We ran r2SCAN on a Ga atom (neighbours O at 1.86, 1.87, 1.88 and 1.89 Å; nearest metal Ga at 3.12 Å; 2.38 Å from the defect) at interstitial H (charge 0; as unbonded H; nearest metals Ga at 2.4 Å, Ga at 2.7 Å, Ga at 2.8 Å, Ga at 2.9 Å and Ga at 3.0 Å) in non-crystalline Ga2O3 (remark: a learned potential made the glass; this method's Ga and In couplings were 30 to 70% too small in two measured radicals; the isotropic part lacks core polarization; this form is never the stable one in HSE06) and found that its ⁶⁹Ga isotropic hyperfine coupling constant is -54.2 MHz, its gallium-69 principal hyperfine value of least magnitude is -49.5 MHz, its ⁶⁹Ga HFC tensor principal value of intermediate magnitude is -56.3 MHz and its ⁶⁹Ga HFC tensor principal value of greatest magnitude is -56.7 MHz.